First-principles data

Ti3Sn (I4/mmm) by DFT-PBEsol => DOS near EF (about ±0.4 eV) 1.262 states/eV per atom
In₂PSb (Ima2), (1 0 0) facet, slab thickness = 10.9 Å by DFT-PBEsol => theoretical minimum vertical band gap 0.575 eV
K₂YSbTe₄ (P2/m), Y_Sb⁰, 32 atoms per supercell, pure elements as reference by TM (remark: doubtful: it includes the strain energy of another functional's geometry) => ΔEf -3.73 eV
trivanadium tetrasulfide (V₃S₄) (C2/m), (1 1 0) facet, slab thickness = 15.3 Å by DFT-r2SCAN (remark: not the ground state; doubtful) => E_vac − EF 4.96 eV
W₂FeB₂ (P4/mbm), Se_B, 1 in every 12 substituted by DFT-PBEsol => DOS near EF (about ±0.4 eV) 0.595 states/eV per atom, spin polarisation in the vicinity of the Fermi level -26.33 %, net spin magnetic moment per cell 7.216 Bohr magnetons, maximum spin magnetic moment on a single atom 1.444 Bohr magnetons
TiPdZn2 (F-43m), (110) surface, 10.8 Å film by r2SCAN+SOC => DOS near EF (about ±0.2 eV) 0.544 states/eV per atom
gold (Au) (Im3̄m) by DFT-HSE06 => DOS near EF (about ±0.2 eV) 0.239 states/eV per atom, average Fermi velocity 16.46 10⁵ m/s
LiFeSiO₄ (Pc), Zn_Li, 1 in every 4 substituted by DFT-r2SCAN => net spin magnetic moment per cell 19 Bohr magnetons, maximum spin magnetic moment on a single atom 3.800 Bohr magnetons
Rh₃In (I4/mmm), (1 0 0) facet, slab thickness = 7.9 Å by rev-vdW-DF2 => DOS near EF (about ±0.2 eV) 1.256 states/eV per atom
Sr₅Ca (P4/mmm), (1 1 0) facet, slab thickness = 13.1 Å by DFT-r2SCAN => E_vac − EF 2.63 eV
platinum disulphide (PtS₂) (Pbca), isolated sheet, 2-layer stack by TPSS => E_vac − E_VBM 5.42 eV
Cs₂KMoBrCl₅ (I4mm) by optPBE-vdW => magnetic moment 0.30 μ_B/atom
Co₄Ni₃ (Immm), (1 0 0) facet, slab thickness = 6.1 Å by DFT-r2SCAN => magnetic moment 1.44 μ_B/atom
KMoPO₅Cl (P4/nmm), (1 0 0) facet, slab thickness = 12.9 Å by DFT-r2SCAN => conduction band minimum below the vacuum level 4.60 eV
TeS (C2) by optB88-vdW => mean atomic volume 28.7 Å³/atom
Y2NiGe (P21/m) by DFT-r2SCAN => minimum nearest-neighbour distance 2.595 Å
high-temperature hexagonal barium aluminum oxide, Fe_Al, x_Fe = 8.33% by DFT-HSE06 => theoretical maximum bandgap in the neighbourhood of the Fermi energy 4.886 eV, theoretical electronic gap between occupied and empty levels 4.886 eV, net spin magnetic moment per cell 5 Bohr magnetons, maximum spin magnetic moment on a single atom 4.095 Bohr magnetons [experiment: undoped BaAl2O4 (P63): band gap = 5.8 eV (approximate)]
Y2RhZn6 (P-3m1), (11-20) surface, 8.4 Å film by DFT (LDA) => E_vac − EF 3.82 eV
CuAgCr₂Sn₂Se₈ (Imm2) by DFT-PBEsol => mean atomic volume 22.3 Å³/atom
MnRh3Pt (P21/m), (010) surface, 7.6 Å film by DFT-r2SCAN (remark: not the ground state; doubtful) => surface formation energy 2.31 J m-2
B1 gallium mononitride, (1 1 0) facet, slab thickness = 10.5 Å by EV93 => E_vac − EF 4.14 eV [experiment: GaN (P63mc): work function = 4.1 eV]
MgCd2SSe2 (Cmc21), (100) surface, 18.9 Å film by DFT-HSE06 => theoretical band gap 2.70 eV
Ta₆Nb₅ (C2/m), (0 0 1) facet, slab thickness = 12.4 Å by DFT-HSE06 (remark: doubtful: it includes the strain energy of another functional's geometry) => surface formation energy 2.84 J m-2
Y2Ir4CuP3 (P-4m2), S substituting for P (4-fold site), 1 in 12 by DFT-r2SCAN => substitution energy E_sub 1.03 eV